First-principles data

crystal	space group	expt.	method	remark	result
magnesium niobium nitride (Mg2NbN3)	Ama2	-	r2SCAN	-	crystal density 3.16 g/cm^3; decomposition energy (negative if stable) 175 meV/atom; atomisation energy per atom 5.10 eV/atom
Mn2Pd2GaGe	P-3m1	-	r2SCAN	-	crystal density 8.50 g/cm^3; atomisation energy per atom 4.00 eV/atom; Fermi-level density of states 0.258 per eV per atom
scandium iron phosphide (ScFe2P)	Fm-3m	-	r2SCAN	-	B0 212 GPa
YRhZnSi	Pmmm	-	r2SCAN	-	calculated bandgap energy 0.00 eV
TiCo2H6	Immm	-	r2SCAN	-	magnetic moment 0.00 μ_B/atom
CrAgAl2 intermetallic	P4/mmm	-	r2SCAN	-	formation energy from the elements -0.07 eV/atom
AlCu3Nd3Ca3O12	P4/nmm	-	r2SCAN	4f moments left out	magnetic moment 0.00 μ_B/atom
yttrium nickel cobalt oxide (YNiCoO4)	Pnma	-	r2SCAN+U	-	volume per atom 12.3 Å³ per atom
CeFeC2	Cc	-	r2SCAN	-	formation energy from the elements -0.25 eV/atom
scandium indium nitride (ScInN2)	P2/m	-	r2SCAN	-	magnetic moment 0.00 μ_B/atom
In13P11S3(10-10) slab	P3	-	r2SCAN+rVV10	may be polar	γ_surf 0.75 J/m²
chromium niobium oxide (CrNb6O4)	P4/mmm	-	PBEsol	-	calculated bandgap energy 0.00 eV
Gd2Si2O7	P21/c	Gd2Si2O7 (phase not stated): density 5.34 g/cm³	r2SCAN	-	crystal density 6.14 g/cm^3; decomposition energy (negative if stable) 12 meV/atom; atomisation energy per atom 6.82 eV/atom
manganese cobalt phosphide (Mn5CoP5)	Cmc21	-	r2SCAN+rVV10	the magnetic order is undecided	maximum local moment m_max 3.40 μ_B; magnetic polarization J 0.00 T; modulus of the electron spin polarization P(EF) 0.00 %; lowest energy among non-FM spin configurations, referenced to FM -81.6 meV per magnetic atom
YMn4Al8 intermetallic	I4/mmm	-	r2SCAN	-	shear modulus 83 GPa; E 193 GPa
Os4CoWSc2B2	P4/mbm	-	r2SCAN	-	calculated bandgap energy 0.00 eV